At the r²SCAN+rVV10 level, V2Te3 [C2/m] shows an elastic constant C11 of 33.0 GPa, an elastic constant C12 of 11.0 GPa, an elastic constant C13 of 9.0 GPa, an elastic constant C22 of 88.9 GPa, an elastic constant C23 of 25.6 GPa and an elastic constant C33 of 94.6 GPa.
According to DFT (r2SCAN), MgRu2Sn [P4/mmm, no. 123] has a DOS at the Fermi level of 0.91 per eV per atom.